Computed values

- a free-standing (001) film of 6 cation layers cut from polar orthorhombic (Pca21) Hf0.5Zr0.5O2, polar axis c, Hf and Zr in alternate planes, 1×2 cell, with 2 × (OH⁻ added on the positive face and H⁺ added on the negative face), doped with 2 Gd for Hf and 1 O vacancy per 53 Å² cell, dopants in the middle layers: LDA on r2SCAN+rVV10 geometries (remark: not checked against measurements; the doped film is only metastable; sensitive to the arrangement of H; its sign can depend on which middle layer the dopants took) doping-induced change in the vacuum level difference (positive polar surface minus negative polar surface) 0.20 eV
- m-hafnia, Ru(i) defect, charge +1, spin 1/2, about Ci symmetry, nucleus: O with 4 Hf at 2.13 to 2.28 Å, 3.37 Å from the atom with the most spin, mean of 2 alike: PBEsol on HSE06 geometries ¹⁷O A_iso -1.30 MHz, uniaxial hyperfine constant b of the oxygen-17 nucleus (A∥ = a + 2b) -0.72 MHz, ¹⁷O CQ -0.66 MHz, local spin population from Voronoi analysis 0.004 electrons
- beta-silicon nitride (space group P63/m, hexagonal), Sb(N) defect, N sublattice position coordinated by 3 Si atoms, mean separation 1.74 Å, total spin magnetization 1 μB (charge state +1), 0 μB (charge state 0): DD-r2SCAN (remark: it has rearranged away from the named sites; one charge is never the lowest (negative U)) E(0/+) - E_VBM 2.33 eV, donor ionization energy (0/+) 4.62 eV
- ferroelectric Pca21-phase ZrO2 with uncompensated V_O (1.56% of O sites), homogeneous switching via polar/spacer layer exchange, stress-free Zr32O63 cell: HSE06 on r2SCAN+rVV10 geometries calculated band gap (at the transition state) 2.25 eV
- IrCl_ads → Ir_ads + Cl_ads on the (111) surface of iridium: r2SCAN+rVV10//rev-vdW-DF2 (remark: the same calculation in rev-vdW-DF2 missed its lab check) forward barrier Ea,fwd, referenced to the adsorbed reactant 1.14 eV
- single gas-phase pair of neutral F and In atoms, unrestricted formalism, lowest electronic state obtained: scalar-relativistic r2SCAN expectation value of S² at a separation of 1.1 Å 0.00, expectation value of S² at a separation of 1.2 Å 0.00, expectation value of S² at a separation of 1.3 Å 0.00, expectation value of S² at a separation of 1.4 Å 0.00, expectation value of S² at a separation of 1.5 Å 0.00, expectation value of S² at a separation of 1.6 Å 0.00
- a-InGaZnO4 obtained at a quenching rate of 3 K ps⁻¹, O atom (bonded to 2 In and 1 Ga at 1.84 to 2.16 Å), quenched sample no. 2, free of defects: HSE06 on r2SCAN geometries (remark: such values missed their lab check; a learned potential made the glass) C_Q(¹⁷O) 5.08 MHz
- gaseous RhMe(CO)4, name: tetracarbonyl(methyl)rhodium: binary-encounter-Bethe (BEB) theory on Hartree-Fock orbitals with an ωB97M-V threshold (remark: not checked against measurements; Hartree-Fock's electronic state may differ from DFT's) σ_ion (total, electron impact, 70 eV) 17.7 Å², σ_ion (total, electron impact, 100 eV) 18.1 Å², σ_ion (total, electron impact, 200 eV) 15.4 Å², σ_ion (total, electron impact, 500 eV) 9.57 Å², σ_ion (total, electron impact, 1000 eV) 5.94 Å²
- amorphous InGaZnO_x (In/Ga/Zn molar ratio 4/2/3), O atom (bonded to 3 In and 1 Ga at 1.92 to 2.30 Å), quenched sample no. 4, free of defects: r2SCAN with semicore states (remark: such values missed their lab check; a learned potential made the glass) C_Q(¹⁷O) 2.19 MHz
- Ta (tantalum) (space group Im-3m, cubic), isobaric, 8 GPa hydrostatic pressure: PBEsol lattice constant a 3.241 Å; vs measured: Ta (cubic, Im-3m) at ambient pressure: a = 3.3 Å
- cleavage of the Ge–Ge bond in the Ge cluster model Ge(GeH3)3-GeH3 by aqueous HF2⁻, reactants plus 3 explicit H2O, etchant conc. 1 M, direct non-adduct route: ωB97M-V/SMD//B3LYP-D4 (remark: this method missed its lab check) ΔEel(separated reactants → reactant complex) -26.7 kJ mol⁻¹, electronic energy of the post-cleavage intermediate (new group on the central atom) minus the sum of the electronic energies of the isolated reactants 98.4 kJ mol⁻¹, electronic energy of the second transition state (2 hydrogen transfers) with respect to the isolated reactants 137.0 kJ mol⁻¹, Eel(product complex) − Eel(separated reactants) -3.9 kJ mol⁻¹
- amorphous Ga-Zn-O with Ga:Zn = 2:1, O atom (bonded to 3 Ga; 3.30 Å from the defect) at interstitial H (charge +1; as a hydroxyl; nearest metals Zn at 2.2 Å, Zn at 2.4 Å, Zn at 2.5 Å, Ga at 2.7 Å and Zn at 2.9 Å): r²SCAN (remark: such values missed their lab check; a learned potential made the glass) C_Q(¹⁷O) 3.75 MHz, EFG asymmetry parameter η 0.55
- non-crystalline Ta2O5, one H2 molecule, bottleneck of one cell, ring = 6 Ta + 6 O, d(bottleneck center–nearest atom) = 1.74 Å in the unperturbed host, guest–host d_min = 2.11 Å for H···O: r2SCAN+rVV10 (remark: not checked against measurements; a learned potential made the glass; bonds of the glass change) percolation barrier for permeation through the glass, measured from the free gas 1.39 eV, Ea for diffusion (highest transition state on the easiest route through the glass vs. the most stable site) 1.57 eV, zero-point energy (ZPE) correction to the energy barrier for permeation 0.14 eV
- Pt (space group Fm-3m), C migration by the interstitial mechanism, under 1 bar each of CH4 and H2, as if the solution stayed dilute and no compound formed: r2SCAN + harmonic transition-state theory (remark: this method missed its lab check on diffusivities; run without spin, though r2SCAN would give the crystal moments) log₁₀ of the permeability Φ (atoms m⁻¹ s⁻¹) at 100 °C -22.2, log₁₀ of the permeability Φ (atoms m⁻¹ s⁻¹) at 400 °C 0.1, log₁₀ of the permeability Φ (atoms m⁻¹ s⁻¹) at 800 °C 10.7
- clean germanium (001) surface with a 2×1 reconstruction, reaction GeH4(g) → GeH3* + H* (dissociative adsorption; GeH3 goes to the P atom and H to the Ge atom) at the two atoms of one dimer (bare Ge and bare P), surface cell area 2.56 nm²: transition-state theory on r2SCAN+rVV10 (remark: this method missed its lab check on barriers) log10(rate/s⁻¹) per free site from the gas at 1 Torr, 300 °C 0.6, log10(rate/s⁻¹) per free site from the gas at 1 Torr, 400 °C 0.9, log10(rate/s⁻¹) per free site from the gas at 1 Torr, 500 °C 1.2, log10 of the rate constant in s⁻¹ from the adsorbed state at 300 °C 7.8, log10 of the rate constant in s⁻¹ from the adsorbed state at 400 °C 8.4, log10 of the rate constant in s⁻¹ from the adsorbed state at 500 °C 8.9
- amorphous InGaZnO_x (In/Ga/Zn molar ratio 5/1/3), In atom (neighbours O at 2.11, 2.12, 2.12, 2.14 and 2.15 Å; nearest metal Ga at 3.04 Å; 4.42 Å from the defect) at an O vacancy (charge +1; the missing O was bonded to 3 In and 1 Zn; nearest metals Zn at 1.9 Å, In at 2.1 Å, In at 2.2 Å, In at 2.8 Å and Zn at 3.0 Å): LAK on r2SCAN geometries (remark: not checked against measurements; a learned potential made the glass; it may ionize in a larger cell; the isotropic part lacks core polarization; this form is never the stable one in HSE06) Fermi contact term for ¹¹⁵In 175 MHz, A_min(¹¹⁵In) (hyperfine principal value of smallest magnitude) 171 MHz, middle eigenvalue of the In-115 hyperfine matrix (ordered by magnitude) 171 MHz, principal ¹¹⁵In hyperfine coupling constant of greatest magnitude 184 MHz